MgBe3SeTe3 (space group R3m, no. 160)
functional: TM
energy of formation: -0.46 eV per atom